1. dissociation of adsorbed CH₃CHOH into adsorbed CH₃COH and H on Pt(111): harmonic transition-state theory on optB88-vdW//rev-vdW-DF2 (remark: the same calculation in rev-vdW-DF2 missed its lab check on barriers) log10 of the forward rate constant in s⁻¹ at 200 °C 8.4, log10 of the forward rate constant in s⁻¹ at 300 °C 9.2, log10 of the forward rate constant in s⁻¹ at 400 °C 9.7, log10 of the reverse rate constant in s⁻¹ at 300 °C, per site at unit coverages 4.9
2. reaction Zr(CH3O)(MeCp)2* → Zr(CH3O)(MeCp)* + (MeCp)* on Al-terminated D023-ZrAl3(110): harmonic transition-state theory on RPBE//rev-vdW-DF2 (remark: the barrier may be far too high, as the path may not begin at the reactant's lowest pose; no saddle was found on the path) log10 of the forward rate constant in s⁻¹ at 200 °C 4.9, log10 of the forward rate constant in s⁻¹ at 300 °C 6.6, log10 of the forward rate constant in s⁻¹ at 400 °C 7.7, log10 of the reverse rate constant in s⁻¹ at 300 °C, per site at unit coverages 2.9
3. cyclo[C(CH₃)CH(O)CHCHCH]* → cyclo[C(CH₃)CH(O)CHCCH]* + H* on Ir(100): harmonic transition-state theory on RPBE//rev-vdW-DF2 log10 of the forward rate constant in s⁻¹ at 200 °C 5.1, log10 of the forward rate constant in s⁻¹ at 300 °C 6.5, log10 of the forward rate constant in s⁻¹ at 400 °C 7.6, log10 of the reverse rate constant in s⁻¹ at 300 °C, per site at unit coverages 8.1
4. dissociation of adsorbed SiF₃ into adsorbed SiF₂ and F on Rh(100): harmonic transition-state theory on r2SCAN+rVV10//rev-vdW-DF2 (remark: the same calculation in rev-vdW-DF2 missed its lab check on barriers) log10 of the forward rate constant in s⁻¹ at 200 °C 0.7, log10 of the forward rate constant in s⁻¹ at 300 °C 2.7, log10 of the forward rate constant in s⁻¹ at 400 °C 4.2, log10 of the reverse rate constant in s⁻¹ at 300 °C, per site at unit coverages 8.3
5. AlH(CH₃)₂* dissociation to Al(CH₃)₂* and H* on the Al/Ir-terminated IrAl(110) surface with 15.6 preadsorbed Ir atoms per nm², cell cross-section 1.02 nm^2: harmonic transition-state theory on r2SCAN+rVV10//rev-vdW-DF2 (remark: the same calculation in rev-vdW-DF2 missed its lab check on clean surfaces' barriers; a bond is so stretched that an adsorbate may be little more than its pieces; a pose with a barely broken bond is lower; an adsorbed state may be short-lived; it may split as it lands) log10 of the forward rate constant in s⁻¹ at 200 °C 8.2, log10 of the forward rate constant in s⁻¹ at 300 °C 9.1, log10 of the forward rate constant in s⁻¹ at 400 °C 9.8
6. the reaction SiH3Cl* → SiH2Cl* + H* on Ni-terminated δ-Ni2Si(100) (axes b < a < c) precovered with 5.7 CO per nm², 1.05 nm² cell: harmonic transition-state theory on r2SCAN+rVV10//rev-vdW-DF2 (remark: the same calculation in rev-vdW-DF2 missed its lab check on clean surfaces' barriers; the layer rearranges into a higher form than its reference, and a lower one may exist; it may split as it lands) log10 of the forward rate constant in s⁻¹ at 200 °C 13.0, log10 of the forward rate constant in s⁻¹ at 300 °C 13.0, log10 of the forward rate constant in s⁻¹ at 400 °C 13.1
7. reaction Ni(CH2CHCH)(Cp)* → Ni(Cp)* + CH2CHCH* on Al-terminated NiAl(100): harmonic transition-state theory on RPBE//rev-vdW-DF2 (remark: an earlier saddle may be higher) log10 of the forward rate constant in s⁻¹ at 200 °C 11.7, log10 of the forward rate constant in s⁻¹ at 300 °C 12.0, log10 of the forward rate constant in s⁻¹ at 400 °C 12.3, log10 of the reverse rate constant in s⁻¹ at 300 °C, per site at unit coverages 0.1
8. Al(acac)(CH₃)₂ → Al(acac)(CH₃) + CH₃, all adsorbed on Mo(111), acac: acetylacetonate: harmonic transition-state theory on rev-vdW-DF2 (remark: this method missed its lab check on barriers) log10 of the forward rate constant in s⁻¹ at 200 °C 6.9, log10 of the forward rate constant in s⁻¹ at 300 °C 8.1, log10 of the forward rate constant in s⁻¹ at 400 °C 9.0, log10 of the reverse rate constant in s⁻¹ at 300 °C, per site at unit coverages 5.4